Calculated properties

formula, theory, remark, result
formation of Mo(CO)3* and NH3* from Mo(NH3)(CO)3* on the Mo/N-terminated (001) facet of β-phase Mo2N, rev-vdW-DF2, -, "length of the breaking Mo-N bond in the transition state 2.71 angstrom; imaginary frequency of the transition state (magnitude, rigid slab) 159 1/cm; Q_ads^TS (Bader, net) -1.68 e; ZPE correction to the forward barrier -0.06 eV"
dissociation of adsorbed Mo(CH3C(CH2)(CH3)N) into Mo* and CH3C(CH2)(CH3)N* on Mo(111), rev-vdW-DF2, -, "length of the breaking Mo-N bond in the transition state 2.99 angstrom; imaginary frequency of the transition state (magnitude, rigid slab) 33 1/cm; Q_ads^TS (Bader, net) -1.37 e; ZPE correction to the forward barrier -0.04 eV"
the reaction Mo((CH3)3CN)(N(CH3)2)* → Mo((CH3)3CN)* + N(CH3)2* on Si-terminated Mo3Si(110), rev-vdW-DF2, -, "length of the breaking Mo-N bond in the transition state 3.07 angstrom; imaginary frequency of the transition state (magnitude, rigid slab) 113 1/cm; Q_ads^TS (Bader, net) -1.33 e; ZPE correction to the forward barrier -0.04 eV"
reaction Mo(N(CH3)2)* → Mo* + N(CH3)2* on Si-terminated tetragonal MoSi2(112), rev-vdW-DF2, "the saddle has no imaginary mode on a rigid slab; the barrier may be too low, as DFT didn't follow the whole path", "length of the breaking Mo-N bond in the transition state 3.93 angstrom; Q_ads^TS (Bader, net) -0.65 e; ZPE correction to the forward barrier -0.02 eV"
reaction Mo((CH3)3CN)(N(CH3)2)* → Mo((CH3)3CN)* + N(CH3)2* on Si-terminated Mo5Si3(110), rev-vdW-DF2, "the barrier may be too low, as DFT didn't follow the whole path", "length of the breaking Mo-N bond in the transition state 3.27 angstrom; imaginary frequency of the transition state (magnitude, rigid slab) 86 1/cm; Q_ads^TS (Bader, net) -1.12 e; ZPE correction to the forward barrier -0.01 eV"